First-principles data

| Compound | Functional | Remark | Computed E_gap (excl. tail states) [eV] |
|---|---|---|---|
| a-As22Se78 | DFT-HSE06 | a learned potential made the glass | 2.23 |
| amorphous Ge25Sb24Se37.7Te13.3 | DFT-HSE06 | a learned potential made the glass | 1.58 |